First-principles data

monoclinic Rb$_2$ZnNp$_2$S$_6$ in C2/m, No. 12 by r2SCAN+rVV10 -> net moment 0.00 μB/atom
monoclinic Ba$_3$FeGe$_5$O$_{14}$ in C2, No. 5 by r2SCAN+U -> net moment 0.17 μB/atom
monoclinic Tl$_2$BaNp$_3$O$_{12}$ in C2/m, No. 12 by r2SCAN+U -> net moment 0.06 μB/atom
rhombohedral Rb$_2$Np$_3$ZrO$_{12}$ in R$\bar{3}$m, No. 166 by r2SCAN -> net moment 0.00 μB/atom
tetragonal Ba$_4$CuZn$_4$ in P4$_2$/nmc, No. 137 by r2SCAN+rVV10 -> net moment 0.00 μB/atom
orthorhombic UIBr$_2$ in Cmcm, No. 63 by r2SCAN+rVV10 -> net moment 0.75 μB/atom
cubic Sc$_{12}$Fe$_6$In in Im$\bar{3}$, No. 204 by r2SCAN -> net moment 0.43 μB/atom
orthorhombic Ni$_3$Rh$_2$ in Immm, No. 71 by r2SCAN -> net moment 0.89 μB/atom